formula  space group  method  net spin moment [μB/atom]
GeAs2Te2  C2/m, #12  r2SCAN+rVV10  0.0
Ru2Be3  P4/mbm, #127  r²SCAN  0.0
K2NbO3(OH)  Cm, #8  PBE0  0.0
TlAlO2  Fd-3m, #227  HSE  0.0
Bi3Se4  R-3m, #166  r²SCAN  0.0
NaAlI4  Pmn2_1, #31  r2SCAN+rVV10  0.0
Ti2SnC MAX phase  -  GGA-PBEsol  0.0
Cd3I5Br  Pmmn, #59  r2SCAN+rVV10  0.0